{"compound": "H interstitial near the Si₃N₄–Si(001) interface", "system": "d = 7.2 Å into Si from interface 1, 2-fold Si coordination for q = +1, 1-fold for q = -1", "method": "HSE06", "remark": "one site in one model", "integrated spin density in charge state +1 [μ_B]": 0.00, "nearest-neighbor distance of the H atom, to Si, charge state +1 [angstrom]": 1.6, "IAO charge of the H atom, charge state +1 [e]": -0.12}